RhCrAs (space group P-62m, hexagonal), (10-10) slab, film thickness 22.1 Å / AM05 (remark: not the ground state; doubtful: it includes the strain energy of another functional's geometry) / E_surf 1.64 J m⁻²
In4CuAg2 (space group C2/m, monoclinic), (001) slab, film thickness 16.2 Å / PBEsol / E_surf 0.75 J m⁻²
θ-Ga2Cu (space group P4/mmm, tetragonal), (001) slab, film thickness 11.5 Å / LDA / E_surf 1.18 J m⁻²
Sn2GaAu2 (space group Cmc2_1, orthorhombic), (010) slab, film thickness 13.0 Å / vdW-DF-cx (remark: doubtful: it includes the strain energy of another functional's geometry) / E_surf 0.57 J m⁻²
W3Ag (space group Immm), (010) surface, 4.4 Å film / r2SCAN / E_surf 2.31 J m⁻²
γ-MnO2 (space group C2/m, monoclinic), (001) slab, film thickness 10.5 Å / LDA (remark: not the ground state; doubtful: it includes the strain energy of another functional's geometry) / E_surf 1.02 J m⁻²
MnBiSe3 (space group P2_1/m, monoclinic), (010) slab, film thickness 12.7 Å / HSE06 (remark: doubtful: it includes the strain energy of another functional's geometry) / E_surf 0.26 J m⁻²
Sc2Mo2C3 (space group C2/m), (001) surface, 10.3 Å film / PBEsol / E_surf 2.20 J m⁻²